Calculated properties

The (001) surface of FeB-type TiSi (space group Pnma) (5.0 Å film) was studied in WC, where its density of states within about 0.2 eV of the Fermi level equals 1.261 states/eV per atom.
A nanosheet of alpha-AgF$_{2}$ (thickness of 2 layers) was studied in PBE+D3(BJ), where its density of states within about 0.2 eV of the Fermi level equals 0.623 states/eV per atom.